DFT results

[HSE06] Cu2BeSiTe4 (Pc, monoclinic): calculated minimum direct energy gap = 1.63 eV
[HSE06] Cs2Mg2CdS4 (Ibam, orthorhombic): calculated minimum direct energy gap = 3.97 eV
[r2SCAN+U] monoclinic Y2MoO6: calculated minimum direct energy gap = 2.48 eV
[HSE06] SrO (P63/mmc): calculated minimum direct energy gap = 4.95 eV [experiment: SrO (NaCl structure, Fm-3m): smallest direct gap = 5.79 eV (2 K, at X)]
[HSE06+D3] Sb2S3 (R-3m): calculated minimum direct energy gap = 0.59 eV, calculated E_gap with SO coupling = 0.48 eV, calculated density = 4.90 g/cm3, energy relative to competing phases = 87 meV/atom [experiment: Sb2S3 (Pnma): smallest direct gap = 1.72 eV (single crystal, optical absorption); Sb2S3 (orthorhombic, Pnma): band gap = 1.7 eV (300 K); Sb2S3 (stibnite, Pnma): density = 4.57 g/cm³ (298 K)]
[HSE06] Hg3Ge23 (Pm-3n, cubic): calculated minimum direct energy gap = 1.52 eV, calculated E_gap with SO coupling = 1.04 eV
[HSE06] HgV2O6 (C2/m): calculated minimum direct energy gap = 3.30 eV
[HSE06] beta-C2S: calculated minimum direct energy gap = 6.65 eV
[HSE06] Al4AsP3 (P3m1, trigonal): calculated minimum direct energy gap = 2.85 eV, calculated E_gap with SO coupling = 2.28 eV
[HSE06] Zr6Nb2O17 (C2, monoclinic): calculated minimum direct energy gap = 4.55 eV, calculated E_gap with SO coupling = 4.45 eV
[HSE06] Li2Ba3(O2)4 (P-1, triclinic): calculated minimum direct energy gap = 4.38 eV, calculated E_gap with SO coupling = 4.31 eV, calculated density = 4.84 g/cm3, energy relative to competing phases = 40 meV/atom
[HSE06] MgBeTe2 (Pna21, orthorhombic): calculated minimum direct energy gap = 3.24 eV, calculated E_gap with SO coupling = 2.96 eV, calculated density = 4.35 g/cm3, energy relative to competing phases = 38 meV/atom